{"compound": "AlF + H3Sn–PH2 insertion reaction", "method": "ωB97M-V (PySCF)", "binding energy of the complex [kJ/mol]": 13.06, "insertion barrier [kJ/mol]": 84.94, "reaction energy [kJ/mol]": -87.14}
{"compound": "BCl + H3SiH2Si–Cl insertion reaction", "method": "OrbMol (a learned potential, on PBE0 structures)", "binding energy of the complex [kJ/mol]": 5.61, "insertion barrier [kJ/mol]": 16.93, "reaction energy [kJ/mol]": -239.08}
{"compound": "AlCl + H3Si–NHSiH3 insertion reaction", "method": "ωB97M-V (PySCF, def2-TZVPD)", "binding energy of the complex [kJ/mol]": 22.26, "insertion barrier [kJ/mol]": 76.52, "reaction energy [kJ/mol]": -103.36}
{"compound": "SiF(NH2) + H3CH2Si–Cl insertion reaction", "method": "OrbMol (a learned potential, on PBE0 structures)", "binding energy of the complex [kJ/mol]": 11.25, "insertion barrier [kJ/mol]": 65.87, "reaction energy [kJ/mol]": -114.53}
{"compound": "SiCl(CH3) + H3Si–F insertion reaction", "method": "OrbMol (a learned potential, on PBE0 structures)", "binding energy of the complex [kJ/mol]": 20.42, "insertion barrier [kJ/mol]": 22.45, "reaction energy [kJ/mol]": -187.68}
{"compound": "the insertion of SiHF into H3Si-NH2", "method": "CCSD(T) at the basis limit", "binding energy of the complex [kJ/mol]": 76.58, "insertion barrier [kJ/mol]": -19.36, "reaction energy [kJ/mol]": -211.27}
{"compound": "SiH(NH2) + H3CH2Si–Cl insertion reaction", "method": "CCSD(T) at the basis limit", "binding energy of the complex [kJ/mol]": 9.69, "insertion barrier [kJ/mol]": 36.58, "reaction energy [kJ/mol]": -155.47}
{"compound": "the insertion of GaH into H3CH2Si-PH2", "method": "CCSD(T) at the basis limit", "binding energy of the complex [kJ/mol]": 29.35, "insertion barrier [kJ/mol]": 70.16, "reaction energy [kJ/mol]": -97.38}
{"compound": "SiF2 + Cl3Si–AsH2 insertion reaction", "method": "HSE06 (Psi4)", "binding energy of the complex [kJ/mol]": 4.78, "insertion barrier [kJ/mol]": 79.95, "reaction energy [kJ/mol]": -124.37}
{"compound": "SnHCl + H3Si–I insertion reaction", "method": "ωB97M-V (Psi4, def2-TZVPD, basis: def2-QZVPPD, spin orbit: True)", "binding energy of the complex [kJ/mol]": 40.54, "reaction energy [kJ/mol]": -81.73}
{"compound": "the insertion of SnHF into H3Si-PH2", "method": "CCSD(T) (Psi4, jul-cc-pV(D+d)Z)", "binding energy of the complex [kJ/mol]": 50.42, "insertion barrier [kJ/mol]": 109.70}
{"compound": "the insertion of GaH into H3Si-SH", "method": "OrbMol (a learned potential, on PBE0 structures)", "binding energy of the complex [kJ/mol]": -0.63, "insertion barrier [kJ/mol]": 66.05, "reaction energy [kJ/mol]": -110.40}
{"compound": "AlCl + H3Si–PH2 insertion reaction", "method": "ωB97M-V (Psi4, def2-TZVPD, basis: jun-cc-pV(Q+d)Z)", "binding energy of the complex [kJ/mol]": 12.57, "reaction energy [kJ/mol]": -77.59}
{"compound": "SiCl2 + ClH2Si–Cl insertion reaction", "method": "CCSD(T) at the basis limit", "binding energy of the complex [kJ/mol]": 12.39, "insertion barrier [kJ/mol]": 43.47, "reaction energy [kJ/mol]": -136.18}
{"compound": "Al(CH3) + H3Si–OH insertion reaction", "method": "OrbMol (a learned potential, on PBE0 structures)", "binding energy of the complex [kJ/mol]": 28.61, "insertion barrier [kJ/mol]": 25.27, "reaction energy [kJ/mol]": -160.50}
{"compound": "GaH + H3Sn–NH2 insertion reaction", "method": "CCSD(T) (Psi4, basis: jun-cc-pV(T+d)Z)", "binding energy of the complex [kJ/mol]": 48.88, "insertion barrier [kJ/mol]": 3.36, "reaction energy [kJ/mol]": -165.23}